Simulation summary

Within HSE06+D3, ZnHfSe₃ (No. 36) is found to have a theoretical bandgap energy of 1.5 eV.